Calculated properties

- (001)-oriented CaO₆V₄ surface (Cmcm, orthorhombic), top layer CaO, then O: DFT-r2SCAN E_vac − EF 1.5 eV
- Sr8Mn2FeN8 (C2/m), (010) surface, ending in Sr8Mn2FeN8 over Sr8Mn2FeN8: DFT-r2SCAN E_vac − EF 2.6 eV
- (010)-oriented AlMo₂W surface (Ama2, orthorhombic), top layer WMo, then 2 Mo: DFT-r2SCAN E_vac − EF 3.9 eV
- (100)-oriented spinel Cr₂CuSe₄ surface, top layer Cr₂Se₄, then Cu: DFT-r2SCAN E_vac − EF 5.6 eV
- Mg6Pd (Cmcm), (001) surface, ending in Mg over 2 Mg: DFT-r2SCAN E_vac − EF 3.8 eV
- (100)-oriented antiperovskite AlCY₃ surface, top layer YAl, then Y₂C: DFT-r2SCAN E_vac − EF 3.0 eV
- (101)-oriented molybdenum borosilicide surface (I4/mcm, tetragonal), top layer Mo, then Si: DFT-r2SCAN E_vac − EF 4.0 eV
- (112)-oriented SeTe surface (I4/mmm, tetragonal), top layer SeTe, then SeTe: r²SCAN+rVV10 E_vac − EF 4.8 eV